DFT results

r2SCAN+rVV10 predicts that a surface Ge atom (bonded to 3 Ge, and to Mo of the adsorbate; 0.5 Å below the adsorbate-free surface's top heavy atom) beside intact adsorbed MoO2Cl2 on bare Ge(100), with buckled dimers (p(2×2)) (coverage 0.78 per nm²) has a shortest bond length Ge-Ge of 2.44 Å, a longest bond length Ge-Ge of 2.48 Å and a bond length Ge-Mo (to the adsorbate) of 2.75 Å.